Task: estimate the MACE-MPA-0 (machine-learned potential) result for Pb2ErNbO6 (space group Fm-3m).
Answer: average volume per atom 15 Å³ per atom